DFT results

At the CCSD(T)//ωB97X-D3(BJ) level, electron-impact cracking of Al(OH)2 gas to Al(OH)⁺ + OH + 2e⁻ (remark: not checked against measurements) shows a 0 K thermochemical threshold energy of 12.33 eV.

At the CCSD(T)//ωB97X-D3(BJ) level, the gas-phase dissociative electron attachment e⁻ + As(vinyl)2 → As(vinyl)⁻ + C2H3 (remark: not checked against measurements) shows a 0 K thermochemical threshold energy of 1.98 eV.

At the PBE0-D3(BJ)//ωB97X-D3(BJ) level, dissociative ionization of gaseous Cu(N2) by electron impact yielding Cu⁺ + N2 + 2 e⁻ (remark: not checked against measurements) shows a 0 K thermochemical threshold energy of 8.01 eV.

According to B2GP-PLYP-D3(BJ)//ωB97X-D3(BJ), the gas-phase dissociative electron attachment e⁻ + ZrHF → ZrF⁻ + H (remark: not checked against measurements; spin-contaminated) has a 0 K thermochemical threshold energy of 2.19 eV.

At the r2SCAN-D4//ωB97X-D3(BJ) level, the gas-phase dissociative ionization e⁻ + SiCl3(NEt2) → SiCl2(NEt2) + Cl⁺ + 2 e⁻ (remark: not checked against measurements) shows a 0 K thermochemical threshold energy of 17.63 eV.

According to ωB97M-V//ωB97X-D3(BJ), the gas-phase dissociative ionization e⁻ + InF3(SMe2) → InF2(SMe2) + F⁺ + 2 e⁻ (remark: not checked against measurements) has a 0 K thermochemical threshold energy of 22.14 eV.

According to r2SCAN-D4//ωB97X-D3(BJ), the gas-phase dissociative electron attachment e⁻ + AlCl2(OSiH3) → AlCl(OSiH3)⁻ + Cl (remark: not checked against measurements) has a 0 K thermochemical threshold energy of 2.99 eV.

According to PBE0-D3(BJ)//ωB97X-D3(BJ), the gas-phase dissociative ionization e⁻ + nPr → C3H6 + H⁺ + 2 e⁻ (parent molecule: propyl radical) (remark: not checked against measurements) has a 0 K thermochemical threshold energy of 15.13 eV.

At the B2GP-PLYP-D3(BJ)//ωB97X-D3(BJ) level, the gas-phase ion-pair formation e⁻ + Ru(CO)3(NCMe) → Ru(CO)2(NCMe)⁻ + CO⁺ + e⁻ (NCMe: acetonitrile) (remark: not checked against measurements) shows a 0 K thermochemical threshold energy of 14.83 eV.

At the CCSD(T)//ωB97X-D3(BJ) level, the gas-phase dissociative ionization e⁻ + PH(NMe2) → PH + NMe2⁺ + 2 e⁻ (remark: not checked against measurements; a ground state's spin is unsure; the ion is taken intact, though it has a lower isomer) shows a 0 K thermochemical threshold energy of 11.84 eV.

At the B2GP-PLYP-D3(BJ)//ωB97X-D3(BJ) level, the gas-phase dissociative electron attachment e⁻ + AsOCl2 → AsCl2 + O⁻ (remark: not checked against measurements) shows a 0 K thermochemical threshold energy of 1.75 eV.

According to ωB97M-V//ωB97X-D3(BJ), the gas-phase EI fragmentation CHFBr2 + e⁻ → [CHBr2]⁺ + F + 2e⁻ has a 0 K thermochemical threshold energy of 12.68 eV.

According to PBE0-D3(BJ)//ωB97X-D3(BJ), dissociative ionization of gaseous BH3(PH3) into BH2(PH3) + H⁺ + 2 e⁻ by electron impact (remark: not checked against measurements) has a 0 K thermochemical threshold energy of 17.39 eV.

At the r2SCAN-D4//ωB97X-D3(BJ) level, the GeCl4⁻ + NH3⁺ ion-pair channel of gas-phase GeCl4(NH3) under electron impact (remark: not checked against measurements) shows a 0 K thermochemical threshold energy of 8.03 eV.

According to r2SCAN-D4//ωB97X-D3(BJ), dissociative ionization of gaseous SeH(NH2) by electron impact to give SeH + NH2⁺ + 2 e⁻ (remark: not checked against measurements) has a 0 K thermochemical threshold energy of 13.28 eV.

According to r2SCAN-D4//ωB97X-D3(BJ), dissociative ionization of gaseous NbOF3 into NbOF2 + F⁺ + 2 e⁻ by electron impact (remark: not checked against measurements) has a 0 K thermochemical threshold energy of 23.83 eV.